Simulation summary

| Compound | Case | Theory | Remark | Result |
|---|---|---|---|---|
| polar orthorhombic (Pca21) Hf0.5Zr0.5O2 with Y on 6.25% of the cation sites and compensating vacancies on 1.56% of the O sites | (001) film at -1% biaxial strain, one quasi-random Hf15Zr15Y2O63 cell | r2SCAN+rVV10 | - | Born effective charge Z* of Y (average) 3.98 e; Born effective charge Z* of Hf (average) 5.21 e; Born effective charge Z* of Zr (average) 5.30 e; Born effective charge Z* of O (average) -2.63 e |
| Pca2₁ HfO2 with 18.8% Y on cation sites, compensated by vacancies on 4.69% of O sites | no applied stress, one SQS realization with cell contents Hf26Y6O61 | r2SCAN+rVV10 | the polar phase is strongly distorted | Born effective charge Z* of Y (average) 3.94 e; Born effective charge Z* of Hf (average) 5.11 e; Born effective charge Z* of O (average) -2.57 e |
| polar orthorhombic Hf0.5Zr0.5O2 whose cation sites are 6.25% Y and 3.12% Ge, with 1.56% of the O sites vacant to compensate | no applied stress, one SQS realization with cell contents Zr15Hf14Y2GeO63 | r2SCAN+rVV10 | - | Born effective charge Z* of Y (average) 4.00 e; Born effective charge Z* of Hf (average) 5.22 e; Born effective charge Z* of Zr (average) 5.29 e; Born effective charge Z* of Ge (average) 4.00 e; Born effective charge Z* of O (average) -2.61 e |
| polar orthorhombic ZrO2 whose cation sites are 6.25% Y and 6.25% Ga, with 3.12% of the O sites vacant to compensate | no applied stress, one SQS realization with cell contents Zr28Y2Ga2O62 | r2SCAN+rVV10 | - | Born effective charge Z* of Y (average) 4.00 e; Born effective charge Z* of Zr (average) 5.30 e; Born effective charge Z* of Ga (average) 3.48 e; Born effective charge Z* of O (average) -2.64 e |
| Pca2₁ ZrO2 with 6.25% Y on cation sites, compensated by vacancies on 1.56% of O sites | (001) layer biaxially strained by -3%, one Zr30Y2O63 quasirandom cell, no configurational averaging | r2SCAN+rVV10 | - | Born effective charge Z* of Y (average) 4.03 e; Born effective charge Z* of Zr (average) 5.35 e; Born effective charge Z* of O (average) -2.68 e |
| ZrO2:Y,Ta (6.25 and 6.25 cat%, respectively) in the monoclinic P21/c phase | no applied stress, one SQS realization with cell contents Zr28Y2Ta2O64 | r2SCAN+rVV10 | - | Born effective charge Z* of Y (average) 3.99 e; Born effective charge Z* of Zr (average) 5.30 e; Born effective charge Z* of Ta (average) 6.32 e; Born effective charge Z* of O (average) -2.64 e |
| polar orthorhombic (Pca21) Hf0.5Zr0.5O2 with Y on 12.5% of the cation sites, Ce on 6.25% of the cation sites and compensating vacancies on 3.12% of the O sites | stress-free, one quasi-random Hf13Zr13Y4Ce2O62 cell | r2SCAN+rVV10 | the polar phase is strongly distorted; a more distorted form of the stress-free polar phase is lower | Born effective charge Z* of Y (average) 3.99 e; Born effective charge Z* of Hf (average) 5.22 e; Born effective charge Z* of Zr (average) 5.33 e; Born effective charge Z* of Ce (average) 5.35 e; Born effective charge Z* of O (average) -2.64 e |
| polar orthorhombic (Pca21) ZrO2 with Y on 6.25% of the cation sites, Ce on 3.12% of the cation sites and compensating vacancies on 1.56% of the O sites | stress-free, one quasi-random Zr29Y2CeO63 cell | r2SCAN+rVV10 | - | Born effective charge Z* of Y (average) 4.02 e; Born effective charge Z* of Zr (average) 5.36 e; Born effective charge Z* of Ce (average) 5.30 e; Born effective charge Z* of O (average) -2.68 e |
| tetragonal (P42/nmc) ZrO2 with Y on 12.5% of the cation sites and compensating vacancies on 3.12% of the O sites | clamped to the polar phase's (001) plane at +2% biaxial strain, in its own lowest orientation, one quasi-random Zr28Y4O62 cell | r2SCAN+rVV10 | the tetragonal cell is distorted, and is tetragonal only on average | Born effective charge Z* of Y (average) 3.92 e; Born effective charge Z* of Zr (average) 5.27 e; Born effective charge Z* of O (average) -2.63 e |
| polar orthorhombic (Pca21) HfO2 with Y on 6.25% of the cation sites and compensating vacancies on 1.56% of the O sites | (111) film at 0% biaxial strain, one quasi-random Hf30Y2O63 cell | r2SCAN+rVV10 | - | Born effective charge Z* of Y (average) 3.96 e; Born effective charge Z* of Hf (average) 5.17 e; Born effective charge Z* of O (average) -2.59 e |
| polar orthorhombic (Pca21) Hf0.25Zr0.75O2 with Y on 12.5% of the cation sites and compensating vacancies on 3.12% of the O sites | stress-free, one quasi-random Zr21Hf7Y4O62 cell | r2SCAN+rVV10 | a more distorted form of the stress-free polar phase is lower | Born effective charge Z* of Y (average) 3.96 e; Born effective charge Z* of Zr (average) 5.28 e; Born effective charge Z* of Hf (average) 5.18 e; Born effective charge Z* of O (average) -2.63 e |
| monoclinic (P21/c) ZrO2 with Y on 6.25% of the cation sites and F on 3.12% of the anion sites | stress-free, one quasi-random Zr30Y2O62F2 cell | r2SCAN+rVV10 | - | Born effective charge Z* of Y (average) 3.94 e; Born effective charge Z* of Zr (average) 5.27 e; Born effective charge Z* of O (average) -2.63 e; Born effective charge Z* of F (average) -1.53 e |